Crystal & Space group & Functional & Remark & Result \\
\hline
tetragonal cesium indium chloride (Cs2InCl5) & I4mm, no. 107 & r2SCAN+D4 & without LO-TO splitting & top zone-centre optical mode 320 cm⁻¹ \\
monoclinic ordered Ra2SrSe2.5S0.5 & C2/m, no. 12 & PET-MAD-S 1.6+D3(BJ) (machine-learned potential) & - & Voigt–Reuss–Hill shear modulus 23.12 GPa; Young's modulus (Voigt–Reuss–Hill average) 57.96 GPa; maximum phonon frequency at Γ (simulation cell) 194.6 cm⁻¹; formation energy referenced to the Immm phases of Ra2SrS3 and Ra2SrSe3 3.960 meV/atom; Poisson's ratio (Voigt–Reuss–Hill average) 0.254; speed of sound (longitudinal, polycrystalline) 3.460 km/s \\
Zr2AgGa & P4/mmm & r2SCAN+rVV10 & - & E_form -0.34 eV atom⁻¹ \\
rhombohedral tin nitride (Sn3N4) & R-3m, no. 166 & GGA-PBEsol & without LO-TO splitting & top zone-centre optical mode 636 cm⁻¹ \\
tetragonal Al2S2Te & I4_1md, no. 109 & HSE & - & atomic volume 25.7 Å^3/atom \\
Al2SnTe & I-42d & GGA-PBEsol & doubtful & direction-averaged optical dielectric constant 13.66; average lattice thermal conductivity at 300 K 14.53 W/m-K; basal-plane (⊥ c) lattice thermal conductivity at T = 300 K 15.15 W/m-K; lattice contribution to the c-axis thermal conductivity at 300 K 13.28 W/m-K; isotopically pure lattice thermal conductivity κ_pure at 300 K, averaged over x, y and z 15.08 W/m-K; n∞ (orientational average) 3.696 \\
monoclinic ScSb2SeS3Br & Cm, no. 8 & optB88-vdW & doubtful: it includes the strain energy of another functional's geometry & E_form -1.01 eV atom⁻¹ \\
hexagonal titanium nickel silicide (TiNiSi) & P-62m, no. 189 & HSE & - & density of electronic states g(E) within roughly 0.2 eV on either side of the Fermi level 0.341 states/eV per atom \\